crystal  space group  system  functional  remark  ²⁷Al isotropic hyperfine coupling constant [MHz]  b(²⁷Al) = (A_∥ − A_iso)/2 [MHz]
wurtzite AlN  P63mc  missing aluminum atom (v_Al), charge -1, spin 1, about Cs symmetry, nucleus: Al with 4 N at 1.87 to 1.90 Å, 1.87 Å from the atom with the most spin  DD-PBE0 on HSE06 geometries  the isotropic part lacks core polarization  -13.6  0.49
alpha-Al2O3  -  germanium–vacancy defect pair (Ge_Al–v_Al), charge -1, spin 1/2, about C1 symmetry, nucleus: Al with 6 O at 1.83 to 1.96 Å, 1.87 Å from the atom with the most spin  DD-PBE0 on HSE06 geometries  the isotropic part lacks core polarization  -24.7  1.31